First-principles data

Formula, Space group, Case, Functional, Result
MoNTa, "P4/nmm, tetragonal", constrained to the ZrTaN lattice, WC, density of states within about 0.2 eV of the Fermi level 0.654 states/eV per atom
Pt3Cd, P4/mmm, -, HSE06 hybrid DFT, density of states within about 0.2 eV of the Fermi level 0.649 states/eV per atom; mean Fermi velocity 5.843 10⁵ m/s; shear modulus (Hill average) 62.69 GPa; Young's modulus (Hill average) 170.9 GPa; elastic constant C11 317.7 GPa; elastic constant C12 121.9 GPa